formula; space group; case; method; remark; ionization energy [eV]
tetragonal AgHg2AlTe4; I-42m; (001) surface; DFT (r2SCAN); -; 5.33
rhombohedral CaPa2CO4; R-3m; (10-11) surface; DFT (r2SCAN); -; 4.10
cristobalite-like germanium(IV) selenide; I-42d; (110) surface; r2SCAN+rVV10; -; 5.96
orthorhombic CsAgTe; Cmcm; (100) surface; r2SCAN+rVV10; -; 4.44
CuBe2AlTe4; Pmn21; (110) surface; r2SCAN+rVV10; -; 5.28
monoclinic Na2Ba4Ca3MgB6N12; C2/m; (100) surface; DFT (r2SCAN); -; 3.11
half-Heusler ZrIrSb; -; (110) surface; DFT (r2SCAN); -; 4.15
monoclinic Mg4ZnO5; C2/m; (31-2) surface; DFT (r2SCAN); -; 5.20
Zn4PSe2I; I-42m; (101) surface; DFT (r2SCAN); -; 5.94
orthorhombic ZnH(OH); Pnma; (100) surface; DFT (r2SCAN); -; 7.11
RhVO4; I41md; (100) surface; r2SCAN+U; -; 6.31
tetragonal BeGa2Se4; I-42m; (103) surface; r2SCAN+rVV10; -; 6.42
monoclinic LaSmGaAlO6; Pc; (010) surface; DFT (r2SCAN); 4f levels left out; 6.13
monoclinic La4In2Se7; P2_1/m; (001) surface; r2SCAN+rVV10; -; 6.02
SiB12C2; Cm; (010) surface; DFT (r2SCAN); -; 5.10
monoclinic Cu(HSO4)2 (copper(II) bisulfate); P2_1/c; (011) surface; r2SCAN+U+rVV10; -; 8.68